First-principles data

Crystal  Space group  System  Functional  Remark  Result
amorphous Ta$_2$O$_5$ surface at a coverage of 4.7 OH per nm²  -  Zr atom (in C4H14N2OZr; bonded to O and 2 N, and to 3 O of the surface) of the adsorbed product of the step O-Zr(NMe2)3* + H2O → O-Zr(NMe2)2(OH)* + HNMe2 (earlier: Zr(NMe2)4 binds at O-H and loses NMe2 as HNMe2), coverage = 0.79/nm2  r2SCAN ΔSCF on r2SCAN+rVV10 geometries  not checked against measurements; one small patch, and a learned potential made the glass; the surface is metastable, as it has a lower form; one NMe2 had taken a further hydrogen beforehand, which the equation doesn't show; the product may have lower forms; less sure for a transition metal in a compound  core-level Zr 3d5/2 binding-energy shift (relative to Zr bonded to 4 N in gaseous Zr(NMe2)4) 1.26 eV; initial-state part of the Zr 3d5/2 shift (relative to Zr bonded to 4 N in gaseous Zr(NMe2)4) 1.87 eV; final-state (screening) part of the Zr 3d5/2 shift (relative to Zr bonded to 4 N in gaseous Zr(NMe2)4) -0.61 eV
Mo(110)/wz-Al$_{0.67}$Sc$_{0.33}$N(0001)/Mo(110) heterostructure under short-circuit conditions  -  8 cation planes thick, ordered alloy with zigzag chains of the rarer cation, bcc Mo strained to fit the film, abrupt single-domain model, with Sc in place of all the outermost cations at its top interface  TASK on r2SCAN+rVV10 geometries  not checked against measurements; carriers spilled into the film in r2SCAN+rVV10, so barriers and fields reflect a pinned band edge, not the interface; such voltages were far off in lab checks, mostly with the wrong sign  built-in voltage (top electron barrier minus bottom, at zero displacement field) -0.45 V
α-quartz SiO$_2$(10-10) with 7.6 vicinal silanols per nm²  -  etch step (*O)3Si(OH) + H2O(g) → (*O)2Si(OH)2 + *OH (H2O breaking the Si-O back bond, with a neighbouring group of the surface as the proton's relay), 1.31 nm² surface cell  transition-state theory on HSE06-D3(BJ)//r2SCAN+rVV10 with a CCSD(T) cluster correction  r2SCAN+rVV10 missed its lab check on barriers  log10 of the rate of crossing the barrier in s⁻¹ (from the gas at 1 Torr, per free site, 25 °C) -35.5; log10 of the rate of crossing the barrier in s⁻¹ (from the gas at 1 Torr, per free site, 250 °C) -19.8; log10 of the rate of crossing the barrier in s⁻¹ (from the gas at 1 Torr, per free site, 600 °C) -11.4; log10 of the rate constant of crossing the barrier in s⁻¹ (from the adsorbed state, 25 °C) -34.1; log10 of the rate constant of crossing the barrier in s⁻¹ (from the adsorbed state, 250 °C) -14.5; log10 of the rate constant of crossing the barrier in s⁻¹ (from the adsorbed state, 600 °C) -4.2
alpha-As$_2$Se$_3$  -  Au interstitial defect (Au$_\text{i}$)  DD-RSH-CAM  a lower state may be missing; spin-orbit coupling matters here, and is left out; less sure for a partly filled d or f shell; this method missed its lab check  transition level above valence band (+1/-1) 1.65 eV; transition level below conduction band (+1/-1) 0.51 eV
ZrSiO4  I41/amd  Li on Si's site  r2SCAN with HSE06 band edges  the host's gap may be too narrow; the carriers probably lie mostly on the host's atoms  transition level above valence band (+2/+1) 1.27 eV; transition level below conduction band (+2/+1) 5.17 eV; transition level above valence band (+1/0) 1.81 eV; transition level below conduction band (+1/0) 4.64 eV
orthorhombic Ru$_2$Si  Pnma  freestanding (010) thin film (t = 0.8 nm), 4-atomic-layer-thick film  r²SCAN  this method missed its lab check on elements' work functions  work function 4.79 eV
reaction SiH* → H* + Si* on Si/Ti-terminated Ti5Si3(0001)  -  -  optB88-vdW//rev-vdW-DF2  not checked against measurements; the program warned about an electronic state  reaction energy (each species adsorbed separately) -0.88 eV
oxidation of the Si-Si bond of SiH$_2$-Si by peracetic acid with HF in water, on an edge of a ten-atom silicon cage capped with H as on a (100) face (cluster model)  -  3 extra explicit H2O, preassociated etchant at 1 mol/L, multistep oxidation  ωB97M-V/SMD//B3LYP-D4  this method missed its lab check  electronic energy of the reactant complex relative to the separated reactants -31.2 kJ/mol; electronic energy of the first transition state relative to the separated reactants (Si-O forms) 56.5 kJ/mol; electronic energy of the intermediate relative to the separated reactants (adduct) 43.3 kJ/mol; electronic energy of the second transition state relative to the separated reactants (Si-O forms, Si-Si breaks and O-O breaks) 63.6 kJ/mol; electronic energy of the product complex relative to the separated reactants -504.8 kJ/mol
H2 adsorbed on Ru(0001) precovered with 11.8 F per nm²  -  1.02 nm² cell  rev-vdW-DF2  -  H-H bond length within the adsorbate 0.75 Å
hydroxyl-covered anatase TiO$_2$(001) with a terminal OH density of 4.7 × 10¹⁴ cm⁻²  -  I atom (in I3Ti; bonded to Ti; accepting an H bond from O; one of 3 alike) of the adsorbed product of the step O-H* + TiI4 → O-TiI3* + HI, coverage = 0.78/nm2  PBEsol ΔSCF on r2SCAN+rVV10 geometries  its lab check passed, but had no case like this; the real surface's full reconstruction is left out; the product may have lower forms  core-level I 3d5/2 binding energy (from the vacuum level of the adsorbate-free surface, calibrated to one measured line) 624.42 eV
cubic Si  Fd-3m  Pd interstitial at the 30° Shockley partial dislocation, Burgers vector 1/6⟨112⟩, line along ⟨110⟩, glide plane (111), core structure: glide set, with its core atoms paired along the line, one defect per 15.4 Å of line  dielectric-dependent r2SCAN hybrid on r2SCAN geometries  the same calculation in r2SCAN missed its lab check  binding energy to the dislocation (positive if they attract, charge 0) 0.81 eV
zinc blende GaAs  -  Se–vacancy complex (Se$_\text{As}$–Vac$_\text{As}$), total magnetization (μB): 1 for q = +1, 0 for q = 0  HISS  one charge is never the lowest (negative U); one vibration describes it poorly; from an extrapolated curve; such barriers missed their lab check, and real ones can be far lower  classical capture barrier from the configuration-coordinate curves (hole capture at charge 0) 0.00 eV; Marcus capture barrier (hole capture at charge 0) 0.00 eV